[MACE-MPA-0 (machine-learned potential)] NiAs-type MgTe (P63/mmc), neutral native Te interstitial, 48-atom cell, Mg-rich: formation energy = 4.0 eV
[PBEsol] B32 NaTl(001) surface, 11.2 Å film: surface energy = 0.4 J/m²
[HSE06@PBE] monoclinic AlGa2P3O12 (C2): calculated band gap = 6.5 eV
[PBE] hexagonal TiPdGe(10-10) surface (P-62m), 9.6 Å film: surface energy = 1.7 J/m²
[PBEsol] monoclinic PdSeS (P21/c), substitutional I on the Se site, 1 in 8: lattice constant a = 5.546 Å, lattice constant b = 5.679 Å, lattice constant c = 7.984 Å, mean distance from the doped site to its 3 nearest neighbours = 2.764 Å, change in volume per atom = 5.093 %
[PBE] brookite TiO2 (Pbca), (010) surface, 13.9 Å film: ionization potential = 7.7 eV [observed: TiO2 (anatase, I41/amd): ionisation energy = 7.3 eV (valence band maximum relative to vacuum)]
[r²SCAN+D3(BJ)] trigonal Sb2TeSe (P3m1), substitutional Cl on the Te site (site 2 of 3), 1 in 9: calculated gap between filled and empty levels = 0.000 eV
[r2SCAN] triclinic Na2H6SeSO10 (P1): calculated band gap = 4.8 eV
[r2SCAN] trigonal Ga2SeS (P3m1), nanosheet, 1 layer (remark: doubtful: it includes the strain energy of another functional's geometry): formation energy = -0.7 eV per atom
[PBEsol] α-cristobalite SiO2(100) surface (P41212), 10.1 Å film: calculated band gap = 2.3 eV [observed: bulk SiO2 (hexagonal, P3121): band gap = 8.9 eV (direct)]
[r2SCAN] monoclinic YLuSi2O7 (C2): formation energy = -3.5 eV per atom
[SevenNet-l3i5 (machine-learned potential)] Sr2MgReO6 (Fm-3m), F substituting for O, 1 in 24: substitution energy = -0.6 eV
[PBE] trigonal HfZrN2 (P3m1): lattice constant a = 3.226 Å, lattice constant c = 15.86 Å
[PBE] rhombohedral In2PAs (R3m), neutral P vacancy, under +3% of biaxial strain in the (0001) plane ({111} on the underlying cubic axes), 28-atom cell, from the pure elements: formation energy = 2.3 eV
[r2SCAN] cubic TaV4Mo (F-43m), substitutional Nb on the vanadium site, 1 in 16: substitution energy = 0.7 eV
[SevenNet-0 (machine-learned potential)] Ti5Al2C3 (R-3m), neutral Al-on-Ti antisite (site 3 of 3), 40-atom cell, from the pure elements: formation energy = 1.8 eV